Calculations on Mg4IrCu (I422) with PET-OMAD-S (machine-learned potential) yield an energy of formation of -0.24 eV per atom.